With PET-OMat-S (machine-learned potential), we obtain for CrTiCN in R3m an incompressibility of 217 GPa.

Calculations on Cu2GaAlO4 in P-3m1 with PBEsol yield an incompressibility of 174 GPa.

Experimentally, Pt (Fm-3m) has a bulk modulus of 278.3 GPa (fcc). With PET-MAD-S 1.6 (machine-learned potential), we obtain for Pt in Fm3̄m an incompressibility of 215 GPa.

In experiments on ZnSe (zincblende, F-43m), the bulk modulus is 62 GPa (ultrasonic). Calculations on ZnSe in P4/nmm with r2SCAN+D3(BJ) yield an incompressibility of 28 GPa.

With SevenNet-l3i5 (machine-learned potential), we obtain for Mn₃CoNi₈ in P4/mmm an incompressibility of 177 GPa.

Measurements on PbTe (Fm-3m) find a bulk modulus of 41.1 GPa (NaCl type, single crystal, 298 K, ultrasonic). With optB88-vdW, we obtain for rock-salt PbTe in Fm3̄m an incompressibility of 42 GPa.

With SevenNet-l3i5 (machine-learned potential), we obtain for Ti3Mo3C4Si2 in P-3m1 an incompressibility of 195 GPa.

In experiments on KNbO3 (orthorhombic, Amm2), the bulk modulus is 143 GPa (300 K, isothermal, Murnaghan fit to 12 GPa, high-pressure X-ray diffraction). Calculations on rhombohedral KNbO3 in R3m with vdW-DF yield an incompressibility of 100 GPa.

Calculations on ScNi₃ in Pm3̄m with PET-OMat-S (machine-learned potential) yield an incompressibility of 146 GPa.

With MACE-MPA-0 (machine-learned potential), we obtain for Sc₂NbO₅ in Cmc2₁ an incompressibility of 147 GPa.

Experimentally, CuZn (Pm-3m) has a bulk modulus of 116.2 GPa (298 K, adiabatic). Calculations on β-brass (CuZn) with LDA yield an incompressibility of 151 GPa.

With PBE, we obtain for Ba2HfO4 in I4/mmm an incompressibility of 110 GPa.

Calculations on ScGaO₃ in R3c with PBEsol yield an incompressibility of 188 GPa.

Calculations on LiHgP in F4̄3m with r2SCAN+D3(BJ) yield an incompressibility of 62 GPa.

With PET-OMat-S (machine-learned potential), we obtain for HfCo₃ in R3̄m an incompressibility of 156 GPa.

In the lab, CoSi2 (Fm-3m) shows a bulk modulus of 158 GPa (298 K, 660 A film on Si(100), from fitted C11 and C12, Brillouin scattering). Calculations on fluorite-type CoSi2 in Fm-3m with revPBE yield an incompressibility of 168 GPa.

With rev-vdW-DF2, we obtain for SiGe in R3̄m an incompressibility of 73 GPa.

Calculations on InAl₃O₆ in R3̄ with MACE-MPA-0 (machine-learned potential) yield an incompressibility of 206 GPa.

With r2SCAN, we obtain for Ga₂AlN₃ in I4̄m2 an incompressibility of 201 GPa.

With PBEsol, we obtain for SnSiO4 in F-43m an incompressibility of 112 GPa.

Calculations on HfAl in P4/mmm with r2SCAN yield an incompressibility of 119 GPa.

Calculations on CoCuAl2 in P3m1 with MACE-MPA-0 (machine-learned potential) yield an incompressibility of 124 GPa.

Experimentally, RbCdF3 (Pm-3m) has a bulk modulus of 61.4 GPa (perovskite (cubic), 298 K, adiabatic, ultrasonic pulse). With r2SCAN, we obtain for cubic perovskite RbCdF₃ an incompressibility of 66 GPa.

Calculations on Ba₂SrO₃ in P3̄m1 with SevenNet-l3i5 (machine-learned potential) yield an incompressibility of 73 GPa.